hexagonal Co5Ge3 in #193 by PBEsol => frequency of the lowest Γ-point optical mode (negative values denote imaginary frequencies) 37.82 1/cm